Simulation summary

We ran vdW-DF-C09 on Pt substituting for Ni (site 2 of 5) in Co3Ni5Cu2 [P3m1] (20% Pt) and found that its density of states within about 0.4 eV of the Fermi level is 1.077 states/eV per atom, its spin polarisation near the Fermi level is -63.47 %, its net spin moment of the cell is 7.928 μB and its largest spin moment on one atom is 1.738 μB.
We ran DFT-HSE06 on a (010)-oriented surface of Pt1 Sn2 [P21/c, no. 14] (13.1 Å thick film) (remark: doubtful: it includes the strain energy of another functional's geometry) and found that its surface energy is 0.84 J/m².
When the Ga_Al defect in Al3 Fe2 Si1 [Fd-3m, no. 227] (1 of 12 replaced) is calculated with DFT-r2SCAN, the substitution energy is 0.48 eV.
When Cd4 In1 Mn1 Rh6 [Amm2, no. 38] is calculated with DFT-r2SCAN, the volume is 16.1 Å³ per atom.
We ran DFT-r2SCAN on a (10-11)-oriented surface of Fe7 Pt6 [R-3m, no. 166] (12.2 Å thick film) and found that its density of states within about 0.2 eV of the Fermi level is 0.625 states/eV per atom, its spin polarisation near the Fermi level is -56.55 % and its largest spin moment on one atom is 3.297 μB.
We ran DFT-HSE06 on In3 Ti5 [P63/mcm, no. 193] and found that its density of states within about 0.4 eV of the Fermi level is 0.753 states/eV per atom.
When the Fe_Mo defect (site 1 of 2) in Mo2 S6 Sn1 [P3m1, no. 156] (1 of 8 replaced) is calculated with DFT (LDA) (remark: doubtful: the moment doesn't fit the electron count, so bands are partly filled on this k-mesh), the net spin moment of the cell is 2.125 μB and the largest spin moment on one atom is 1.936 μB.
We ran DFT-PBEsol on the Au_Cu defect (14-fold site) in Al6 Co1 Cu2 Ir3 [Pmm2, no. 25] (1 of 8 replaced) and found that its substitution energy is 0.02 eV.
We ran DFT-PBEsol on the Ge_Si defect (next to 6 Fe, 1 Mn and 6 Si) in Fe3 Mn1 Si4 [R3, no. 146] (1 of 16 replaced) and found that its density of states within about 0.4 eV of the Fermi level is 0.874 states/eV per atom, its spin polarisation near the Fermi level is -7.99 %, its net spin moment of the cell is 3.548 μB and its largest spin moment on one atom is 0.531 μB.
When a (10-11)-oriented surface of Ge1 Mn3 [P63/mmc, no. 194] (12.0 Å thick film) is calculated with DFT-HSE06 (remark: doubtful), the work function is 3.93 eV.
When S2 Te1 Zn3 [Cmc21, no. 36] is calculated with DFT-PBEsol, the mean electron mass is 0.14 electron masses.
We ran DFT-HSE06 on a (100)-oriented surface of Ba1 Ga4 [I4/mmm, no. 139] (13.6 Å thick film) and found that its work function is 3.51 eV.
When a (11-20)-oriented surface of As2 Ca2 Ra1 [P-3m1, no. 164] (4.9 Å thick film) is calculated with HISS (remark: doubtful: it includes the strain energy of another functional's geometry), the surface energy is 0.65 J/m².
We ran PET-OMat-S (machine-learned potential) on the (010) surface of MgCu2O3 [Pmmn] (18.7 Å film) and found that its surface energy is 1.27 J/m².
We ran vdW-DF2 on the (010) surface of Y6ZnSe5 [C2/m] (6.1 Å film) (remark: doubtful: it includes the strain energy of another functional's geometry) and found that its surface energy is 0.79 J/m².
We ran DFT-PBEsol on Fr1 Na1 Te1 [P4/nmm, no. 129] and found that its calculated band gap is 1.64 eV.
When the (100) surface of SrMgIn3 [I-4m2] (4.7 Å film) is calculated with SCAN+rVV10 (remark: doubtful), the work function is 3.53 eV.
When a (110)-oriented surface of Cu1 Mo1 Ni2 [P4/mmm, no. 123] (5.5 Å thick film) is calculated with DFT-HSE06, the work function is 4.47 eV.
When a (100)-oriented surface of Ba1 Mg1 O2 [P4/nmm, no. 129] (5.9 Å thick film) is calculated with r2SCAN+D4, the electron affinity is 1.14 eV.
When Rb4 S1 Se1 [P4/mmm, no. 123] is calculated with DFT-PBEsol, the mean electron mass is 0.32 electron masses.
We ran DFT-r2SCAN on Al1 B4 Cr2 V1 [Pmmm, no. 47] and found that its density of states within about 0.4 eV of the Fermi level is 0.362 states/eV per atom.
We ran DFT-PBEsol on a (110) slab of Bi1 Ga1 Sn1 (thickness ≈ 12 Å, Zn substituted for the outermost Ga) and found that its calculated band gap is 0.00 eV.
We ran optPBE-vdW on a (001)-oriented surface of In1 Mg5 Pt6 [Immm, no. 71] (6.3 Å thick film) and found that its density of states within about 0.2 eV of the Fermi level is 0.423 states/eV per atom.
When the V_Pd[0] defect in Fe1 P1 Pd1 Pt4 [P4/mmm, no. 123] (28-atom supercell) is calculated with DFT-r2SCAN (remark: not the ground state), the mean outward shift of the defect site's first shell of neighbours is -0.060 Å and the largest shift of a host atom is 0.067 Å.
When the In_Cd defect (site 3 of 6) in Cd3 S1 Se2 [P3m1, no. 156] (1 of 18 replaced) is calculated with DFT-PBEsol, the substitution energy is 0.69 eV.
We ran DFT-PBEsol on Au3 Co4 Cu1 Ni2 Pt6 [P1, no. 1] and found that its mean distance from Au to its 12 nearest neighbours is 2.766 Å.
We ran DFT-PBEsol on the Sn_Ga defect in Al1 Ga1 Pd1 Ru1 [F-43m, no. 216] (1 of 8 replaced) and found that its substitution energy is 1.17 eV.
We ran rSCAN on Br1 Cl1 Cu2 I4 [Pm, no. 6] (remark: doubtful: it includes the strain energy of another functional's geometry) and found that its energy of formation is -0.37 eV per atom.
When Ba substituting for Y in YCuO3 [Pnma] (1 in 8) is calculated with DD-RSH-CAM, the calculated gap between filled and empty levels is 0.484 eV, the net spin moment of the cell is 1 μB and the largest spin moment on one atom is 0.673 μB.
When the Ni_Fe defect (site 2 of 2) in Al4 Fe3 Mn1 [P4/mmm, no. 123] (1 of 12 replaced) is calculated with BEEF-vdW (remark: doubtful: it includes the strain energy of another functional's geometry), the substitution energy is -0.76 eV.
We ran r2SCAN0 on LiAlS2 [R3m] and found that its calculated band gap is 4.30 eV.
We ran optB88-vdW on a neutral Ir interstitial in BaIrGa2 [P63/mmc] (32-atom cell, from the pure elements) (remark: doubtful: it includes the strain energy of another functional's geometry) and found that its defect formation energy is 1.42 eV.